Simulation summary

NaCaLuH<sub>6</sub> (space group P-6), point defect V<sub>H</sub><sup>0</sup> (10-fold site), relative to the pure elements, supercell of 27 atoms by r²SCAN+rVV10 -> formation energy 1.45 eV